Simulation summary

PBEsol+DMFT run on orthorhombic MnFe8Pt (Cmmm, no. 65) finished: largest long-lived d-shell local moment in the paramagnetic state = 3.283 Bohr magnetons, maximum short-time (τ = 0) d-shell moment = 3.500 Bohr magnetons
r2SCAN+D3(BJ) run on monoclinic ZrTiSe4 (P2/m, no. 10), -3% biaxial strain in the (001) plane, other dimensions held finished: mean nearest-neighbour (NN) spacing = 2.571 Å, shortest bond length from Zr to its first coordination sphere = 2.645 Å, maximum distance from Zr to its first-shell neighbors = 2.663 Å
r2SCANh run on monoclinic Cs4CdZnGe2 (C2/m, no. 12) finished: calculated energy gap = 0.98 eV
sX-LDA run on trigonal Ta2Re7 (P-3m1, no. 164) finished: calculated energy gap = 0.00 eV